Within DFT (PBEsol), IrZn2Ge (P63/mmc) is found to have a DOS within ~0.2 eV of EF of 0.195 states/eV per atom.
Within DFT (PBEsol), hexagonal-diamond Ge (P63/mmc) (+4.5% biaxial strain in the (11-20) plane, other dimensions held) is found to have a strain energy Es of 43.66 meV/atom and a mean in-plane stress (negative in compression) of 6.218 GPa.